Calculations on one H2S molecule on suspended graphene with a pore of one removed hexagon (six atoms) (dissociated and chemisorbed) with HSE06-D3(BJ) on r2SCAN+rVV10 geometries (remark: one such state, which may not be the lowest) yield a largest counter-aligned local moment, magnitude within its PAW sphere of 0.55 μ_B and a largest local magnetic moment (magnitude, within the PAW sphere) of 0.55 μ_B.

Calculations on one N2 molecule on free-standing monolayer 1H-MoS2 with a hole of one ring (three Mo and three S columns) (chemisorbed) with RPBE-D3(0) on r2SCAN+rVV10 geometries (remark: one such state, which may not be the lowest) yield a largest counter-aligned local moment, magnitude within its PAW sphere of 0.43 μ_B and a largest local magnetic moment (magnitude, within the PAW sphere) of 0.43 μ_B.